Task: estimate the PET-MAD-S 1.6+D3(BJ) (machine-learned potential) result for Bi3SbTe6 in R3m ((0001) plane strained biaxially by -2%).
Answer: cell volume per atom 33.7 Å3/atom

Q: What does DFT (PBE) give for CrVO3 in R32 ((0001) plane strained biaxially by +2%)?
A: The net spin moment is 0.00 μ_B/atom.